monoclinic Ga₄N₂PAs(010) in Cm, thickness t = 7.1 Å by r²SCAN -> γ_surf 0.24 J/m2